First-principles data

HSE06 + SOC run on Al0.3125Ga0.6875As0.9375Sb0.0625/AlAs heterojunction (substrate: In0.05Ga0.95As(001)) finished: conduction band discontinuity ΔEc (positive if higher in AlAs) = -0.0915 eV, valence band discontinuity ΔEv (positive if higher in Al0.3125Ga0.6875As0.9375Sb0.0625) = 0.526 eV, computed energy gap of Al0.3125Ga0.6875As0.9375Sb0.0625 = 1.55 eV, computed energy gap of AlAs = 1.98 eV
r2SCAN+rVV10 with HSE06 band edges run on Pt(001)/antifluorite-structured Li2O(111) interface finished: Schottky barrier Φn = 4.63 eV
DFT-r2SCAN run on RuNi2Ta2Si (space group Cmcm) finished: bulk modulus = 259 GPa
DFT-r2SCAN run on InZnNS (space group Pna21) finished: D_calc = 5.37 g/cm^3, atomisation energy per atom = 3.37 eV atom⁻¹
r2SCAN+rVV10 run on Ru5Si3(010) on top of InF3(10-14) (remark: this method failed a lab check: work of separation) finished: separation work = 1.79 J/m²
HSE06 + SOC run on In0.5625Ga0.4375As0.875P0.125/InAs0.5P0.5 on InP(001) finished: conduction band discontinuity ΔEc (positive if higher in InAs0.5P0.5) = 0.0352 eV, valence band discontinuity ΔEv (positive if higher in In0.5625Ga0.4375As0.875P0.125) = 0.0918 eV, computed energy gap of In0.5625Ga0.4375As0.875P0.125 = 0.707 eV, computed energy gap of InAs0.5P0.5 = 0.834 eV
r2SCAN+rVV10 run on NaF(100) on top of SrF2(110) finished: separation work = 0.462 J/m², minimum atom–atom distance between film and substrate = 2.45 Å, interface dipole (ID) = 0.0839 eV
r2SCAN+rVV10 with HSE06 band edges run on NaF(100)/Li2Te(111) junction finished: valence band discontinuity ΔEv (positive if higher in NaF) = -4.49 eV, conduction band discontinuity ΔEc (positive if higher in NaF) = 1.43 eV
DFT-HSE06 run on Tl2Ge2O7 (space group C2/m) finished: computed bandgap energy = 1.95 eV
r2SCAN+rVV10 with HSE06 band edges run on R-3m RbNdO2(10-14) on I-42d CuGaS2(110) (remark: 4f levels left out) finished: valence band discontinuity ΔEv (positive if higher in RbNdO2) = -0.636 eV, conduction band discontinuity ΔEc (positive if higher in RbNdO2) = 1.97 eV
HSE06 + SOC run on Ga0.375In0.625As/In0.5Al0.375Ga0.125As heterojunction (substrate: InP(001)) finished: conduction band discontinuity ΔEc (positive if higher in In0.5Al0.375Ga0.125As) = 0.435 eV, valence band discontinuity ΔEv (positive if higher in Ga0.375In0.625As) = 0.224 eV, computed energy gap of Ga0.375In0.625As = 0.536 eV, computed energy gap of In0.5Al0.375Ga0.125As = 1.19 eV
r2SCAN+rVV10 run on TeO2/PtO2 van der Waals heterostructure finished: adhesion energy = 17.2 meV Å⁻², separation between the two sheets = 2.69 Å, interfacial dipole shift = -0.144 eV
r2SCAN+rVV10 with HSE06 band edges run on W(100)/ML WSe2 contact (remark: this method failed a lab check: a barrier's change between two contacts, against spectra) finished: Schottky barrier Φn = 0.691 eV, Schottky barrier Φp = 1.06 eV
r2SCAN+rVV10 with HSE06 band edges run on PbF2(110)/PbS(110) junction, lattice match 2 finished: valence band discontinuity ΔEv (positive if higher in PbF2) = -2.90 eV, conduction band discontinuity ΔEc (positive if higher in PbF2) = 2.09 eV
DFT-r2SCAN run on Rh on amorphous HfO2 (remark: a learned potential made the glass; this method failed a lab check: effective work function on HfO₂) finished: Φm,eff = 4.67 eV
r2SCAN+rVV10 with HSE06 band edges run on BP(110)/La2Zr2O7(110) junction finished: valence band discontinuity ΔEv (positive if higher in BP) = 2.43 eV, conduction band discontinuity ΔEc (positive if higher in BP) = -1.17 eV
r2SCAN+rVV10 run on Y4C5(100) on top of SrO(100) finished: minimum atom–atom distance between film and substrate = 2.24 Å, interface dipole (ID) = 2.74 eV
r2SCAN+rVV10 with HSE06 band edges run on MoTe2/HfSe2 van der Waals heterostructure finished: conduction band discontinuity ΔEc (positive if higher in MoTe2) = 0.950 eV
r2SCAN+rVV10 with HSE06 band edges run on Ag(110)/ML SnSe2 contact (remark: this method failed a lab check: a barrier's change between two contacts, against spectra) finished: Schottky barrier Φn = 0.0147 eV, Schottky barrier Φp = 1.42 eV
r2SCAN+rVV10 run on Ir(001)/zircon-structured HfSiO4(101) interface (remark: this method failed a lab check: a work of adhesion's change between two substrates) finished: ideal work of separation (W_sep) = 1.87 J/m², adhesion work (no more than twice the surface energy of the metal) = 1.87 J/m², contact angle θ = 118 deg
r2SCAN+rVV10 with HSE06 band edges run on P-4m2 AlInP2(100) [zincblende (110)] on P63mc InN(11-20) finished: valence band discontinuity ΔEv (positive if higher in AlInP2) = 0.991 eV, conduction band discontinuity ΔEc (positive if higher in AlInP2) = 2.49 eV
r2SCAN+rVV10 run on Pm-3n W(110) on Amm2 KNbO3(010) finished: minimum atom–atom distance between film and substrate = 1.89 Å, interface dipole (ID) = 0.513 eV
DFT-r2SCAN run on Nb on BeTe(001) finished: interfacial energy per unit area (γ_int) = 0.764 J/m²
r2SCAN+rVV10 run on FeSn(0001) on top of AlGaN2(010) [wurtzite (10-10)] (remark: this method failed a lab check: work of separation) finished: separation work = 2.10 J/m²
r2SCAN+rVV10 with HSE06 band edges run on MgCl2(0001)/hexagonal BN(0001) junction finished: valence band discontinuity ΔEv (positive if higher in MgCl2) = -2.30 eV, conduction band discontinuity ΔEc (positive if higher in MgCl2) = -0.818 eV
HSE06 + SOC run on GaAs0.1875Sb0.8125/AlAs on In0.36Ga0.64As(001) finished: conduction band discontinuity ΔEc (positive if higher in AlAs) = -0.212 eV, valence band discontinuity ΔEv (positive if higher in GaAs0.1875Sb0.8125) = 1.29 eV, computed energy gap of GaAs0.1875Sb0.8125 = 0.684 eV, computed energy gap of AlAs = 1.76 eV
r2SCAN+rVV10 run on LiF(100) on top of NaCl(100) finished: separation work = 0.226 J/m², minimum atom–atom distance between film and substrate = 2.66 Å, interface dipole (ID) = -0.762 eV
r2SCAN+rVV10 with HSE06 band edges run on MgF2(100)/GaS(0001) junction finished: valence band discontinuity ΔEv (positive if higher in MgF2) = -5.21 eV, conduction band discontinuity ΔEc (positive if higher in MgF2) = 2.14 eV
r2SCAN+rVV10 with HSE06 band edges run on KF(100)/HfO2(010) [Pbca] junction finished: valence band discontinuity ΔEv (positive if higher in KF) = -2.33 eV, conduction band discontinuity ΔEc (positive if higher in KF) = 0.0654 eV
r2SCAN+rVV10 with HSE06 band edges run on LiF(100)/BaF2(110) junction finished: valence band discontinuity ΔEv (positive if higher in LiF) = -0.243 eV, conduction band discontinuity ΔEc (positive if higher in LiF) = 2.77 eV
r2SCAN+rVV10 run on cubic ZnS(100) on top of tetragonal HfO2(001), lattice match 2 finished: separation work = 0.462 J/m², minimum atom–atom distance between film and substrate = 2.03 Å, interface dipole (ID) = 0.531 eV
r2SCAN+rVV10 run on Li2S(110) on top of Bi2TeO5(100) finished: separation work = 0.562 J/m², minimum atom–atom distance between film and substrate = 1.90 Å, interface dipole (ID) = 0.752 eV